First-principles data

CuMoTeO6 [P21212, no. 18] / r²SCAN+rVV10 shifted to the HSE06 gap / direct optical absorption onset E_onset at 1 μm⁻¹ 3.62 eV / calculated blueshift of the absorption onset from the bandgap 0.11 eV / direct optical absorption onset E_onset at 10 μm⁻¹ 3.85 eV / α_dir(589 nm) 0.00 per μm / ideal solar cell efficiency η (thickness L = 0.5 μm, direct absorption) 0.8 %
Na3LaMn3O3(AsO4)3 [P63/m, no. 176] / r²SCAN+U shifted to the HSE06 gap / direct optical absorption onset E_onset at 1 μm⁻¹ 3.28 eV / calculated blueshift of the absorption onset from the bandgap 0.16 eV / direct optical absorption onset E_onset at 10 μm⁻¹ 3.83 eV / α_dir(589 nm) 0.00 per μm / ideal solar cell efficiency η (thickness L = 0.5 μm, direct absorption) 2.2 %
MnTeCl6 [C2/m, no. 12] / r²SCAN+U+rVV10 shifted to the HSE06 gap / direct optical absorption onset E_onset at 1 μm⁻¹ 3.44 eV / calculated blueshift of the absorption onset from the bandgap 0.04 eV / direct optical absorption onset E_onset at 10 μm⁻¹ 3.44 eV / α_dir(589 nm) 0.00 per μm / ideal solar cell efficiency η (thickness L = 0.5 μm, direct absorption) 1.5 %
GdY3Fe4O12 [Pm, no. 6] / r²SCAN+U shifted to the HSE06 gap / direct optical absorption onset E_onset at 1 μm⁻¹ 3.73 eV / calculated blueshift of the absorption onset from the bandgap 0.08 eV / direct optical absorption onset E_onset at 10 μm⁻¹ 3.94 eV / α_dir(589 nm) 0.00 per μm / ideal solar cell efficiency η (thickness L = 0.5 μm, direct absorption) 0.5 %
CsAgThS3 [Cmcm, no. 63] / r²SCAN+rVV10 shifted to the HSE06 gap / direct optical absorption onset E_onset at 1 μm⁻¹ 3.59 eV / calculated blueshift of the absorption onset from the bandgap 0.27 eV / direct optical absorption onset E_onset at 10 μm⁻¹ 3.94 eV / α_dir(589 nm) 0.00 per μm / ideal solar cell efficiency η (thickness L = 0.5 μm, direct absorption) 1.1 %
K2Li2TiSe4 [I-42m] / r²SCAN+rVV10 shifted to the HSE06 gap / direct optical absorption onset E_onset at 1 μm⁻¹ 3.42 eV / calculated blueshift of the absorption onset from the bandgap 0.19 eV / direct optical absorption onset E_onset at 10 μm⁻¹ 3.55 eV / α_dir(589 nm) 0.00 per μm / ideal solar cell efficiency η (thickness L = 0.5 μm, direct absorption) 1.5 %
Tl2SnGeCl6 [Cm, no. 8] / r²SCAN+rVV10 shifted to the HSE06 gap / direct optical absorption onset E_onset at 1 μm⁻¹ 3.73 eV / calculated blueshift of the absorption onset from the bandgap 0.06 eV / direct optical absorption onset E_onset at 10 μm⁻¹ 4.02 eV / α_dir(589 nm) 0.00 per μm / ideal solar cell efficiency η (thickness L = 0.5 μm, direct absorption) 0.5 %
La5O4(SeO3)2Br3 [C2/m, no. 12] / r²SCAN shifted to the HSE06 gap / direct optical absorption onset E_onset at 1 μm⁻¹ 5.18 eV / calculated blueshift of the absorption onset from the bandgap 0.24 eV / direct optical absorption onset E_onset at 10 μm⁻¹ 5.25 eV / α_dir(589 nm) 0.00 per μm / ideal solar cell efficiency η (thickness L = 0.5 μm, direct absorption) 0.0 %
ordered In0.5Al0.5N [Pna21, no. 33] / r²SCAN shifted to the HSE06 gap / direct optical absorption onset E_onset at 1 μm⁻¹ 2.80 eV / calculated blueshift of the absorption onset from the bandgap 0.02 eV / direct optical absorption onset E_onset at 10 μm⁻¹ 3.63 eV / α_dir(589 nm) 0.00 per μm / ideal solar cell efficiency η (thickness L = 0.5 μm, direct absorption) 7.0 %
descloizite (lead zinc vanadate hydroxide) / r²SCAN shifted to the HSE06 gap / direct optical absorption onset E_onset at 1 μm⁻¹ 4.14 eV / calculated blueshift of the absorption onset from the bandgap 0.02 eV / direct optical absorption onset E_onset at 10 μm⁻¹ 4.29 eV / α_dir(589 nm) 0.00 per μm / ideal solar cell efficiency η (thickness L = 0.5 μm, direct absorption) 0.0 %
TlBa4SbO8 [Cmmm, no. 65] / r²SCAN shifted to the HSE06 gap / direct optical absorption onset E_onset at 1 μm⁻¹ 4.10 eV / calculated blueshift of the absorption onset from the bandgap 0.82 eV / direct optical absorption onset E_onset at 10 μm⁻¹ 4.49 eV / α_dir(589 nm) 0.00 per μm / ideal solar cell efficiency η (thickness L = 0.5 μm, direct absorption) 0.0 %
Ba3Lu2O6 [I4/mmm, no. 139] / r²SCAN shifted to the HSE06 gap / direct optical absorption onset E_onset at 1 μm⁻¹ 4.31 eV / calculated blueshift of the absorption onset from the bandgap 0.44 eV / direct optical absorption onset E_onset at 10 μm⁻¹ 5.22 eV / α_dir(589 nm) 0.00 per μm / ideal solar cell efficiency η (thickness L = 0.5 μm, direct absorption) 0.0 %
BaCo(SeO3)2 [Pnma, no. 62] / r²SCAN+U shifted to the HSE06 gap / direct optical absorption onset E_onset at 1 μm⁻¹ 4.64 eV / calculated blueshift of the absorption onset from the bandgap 0.20 eV / direct optical absorption onset E_onset at 10 μm⁻¹ 5.51 eV / α_dir(589 nm) 0.00 per μm / ideal solar cell efficiency η (thickness L = 0.5 μm, direct absorption) 0.0 %
C16H16S2 [P21/c, no. 14] / r²SCAN+rVV10 shifted to the HSE06 gap / direct optical absorption onset E_onset at 1 μm⁻¹ 3.35 eV / calculated blueshift of the absorption onset from the bandgap 0.04 eV / direct optical absorption onset E_onset at 10 μm⁻¹ 3.55 eV / α_dir(589 nm) 0.00 per μm / ideal solar cell efficiency η (thickness L = 0.5 μm, direct absorption) 1.9 %
CsTlSnCl6 [P312, no. 149] / r²SCAN+rVV10 shifted to the HSE06 gap / direct optical absorption onset E_onset at 1 μm⁻¹ 3.84 eV / calculated blueshift of the absorption onset from the bandgap 0.14 eV / direct optical absorption onset E_onset at 10 μm⁻¹ 3.92 eV / α_dir(589 nm) 0.00 per μm / ideal solar cell efficiency η (thickness L = 0.5 μm, direct absorption) 0.2 %
CaYbI4 [P2/m, no. 10] / r²SCAN+rVV10 shifted to the HSE06 gap / direct optical absorption onset E_onset at 1 μm⁻¹ 3.05 eV / calculated blueshift of the absorption onset from the bandgap 0.04 eV / direct optical absorption onset E_onset at 10 μm⁻¹ 7.00 eV / α_dir(589 nm) 0.00 per μm / ideal solar cell efficiency η (thickness L = 0.5 μm, direct absorption) 4.0 %
Rb2FeF5 [Pnma, no. 62] / r²SCAN+U shifted to the HSE06 gap / direct optical absorption onset E_onset at 1 μm⁻¹ 5.24 eV / calculated blueshift of the absorption onset from the bandgap 0.03 eV / direct optical absorption onset E_onset at 10 μm⁻¹ 6.09 eV / α_dir(589 nm) 0.00 per μm / ideal solar cell efficiency η (thickness L = 0.5 μm, direct absorption) 0.0 %
CsNi(SCN)3 [P21/c, no. 14] / r²SCAN shifted to the HSE06 gap / direct optical absorption onset E_onset at 1 μm⁻¹ 3.62 eV / calculated blueshift of the absorption onset from the bandgap 0.22 eV / direct optical absorption onset E_onset at 10 μm⁻¹ 3.89 eV / α_dir(589 nm) 0.00 per μm / ideal solar cell efficiency η (thickness L = 0.5 μm, direct absorption) 1.0 %
PbVO3Cl [Pnma, no. 62] / r²SCAN+rVV10 shifted to the HSE06 gap / direct optical absorption onset E_onset at 1 μm⁻¹ 3.33 eV / calculated blueshift of the absorption onset from the bandgap 0.16 eV / direct optical absorption onset E_onset at 10 μm⁻¹ 3.44 eV / α_dir(589 nm) 0.00 per μm / ideal solar cell efficiency η (thickness L = 0.5 μm, direct absorption) 2.0 %
NaTlI2 [R-3m, no. 166] / r²SCAN shifted to the HSE06 gap+SOC / direct optical absorption onset E_onset at 1 μm⁻¹ 3.21 eV / calculated blueshift of the absorption onset from the bandgap 0.23 eV / direct optical absorption onset E_onset at 10 μm⁻¹ 3.76 eV / α_dir(589 nm) 0.00 per μm / ideal solar cell efficiency η (thickness L = 0.5 μm, direct absorption) 2.6 %
Cs2Li2SiO4 [P-1] / r²SCAN shifted to the HSE06 gap / direct optical absorption onset E_onset at 1 μm⁻¹ 6.10 eV / calculated blueshift of the absorption onset from the bandgap 0.56 eV / direct optical absorption onset E_onset at 10 μm⁻¹ 6.62 eV / α_dir(589 nm) 0.00 per μm / ideal solar cell efficiency η (thickness L = 0.5 μm, direct absorption) 0.0 %
Ce2W3O12 [C2/c, no. 15] / r²SCAN+U shifted to the HSE06 gap / direct optical absorption onset E_onset at 1 μm⁻¹ 3.22 eV / calculated blueshift of the absorption onset from the bandgap 0.15 eV / direct optical absorption onset E_onset at 10 μm⁻¹ 6.12 eV / α_dir(589 nm) 0.00 per μm / ideal solar cell efficiency η (thickness L = 0.5 μm, direct absorption) 2.2 %
aluminum chloride [R-3, no. 148] / r²SCAN+rVV10 shifted to the HSE06 gap / direct optical absorption onset E_onset at 1 μm⁻¹ 7.06 eV / calculated blueshift of the absorption onset from the bandgap 0.22 eV / direct optical absorption onset E_onset at 10 μm⁻¹ 7.25 eV / α_dir(589 nm) 0.00 per μm / ideal solar cell efficiency η (thickness L = 0.5 μm, direct absorption) 0.0 %
Na2UTiO6 [R3, no. 146] / r²SCAN shifted to the HSE06 gap+SOC / direct optical absorption onset E_onset at 1 μm⁻¹ 3.74 eV / calculated blueshift of the absorption onset from the bandgap 0.08 eV / direct optical absorption onset E_onset at 10 μm⁻¹ 4.59 eV / α_dir(589 nm) 0.00 per μm / ideal solar cell efficiency η (thickness L = 0.5 μm, direct absorption) 0.4 %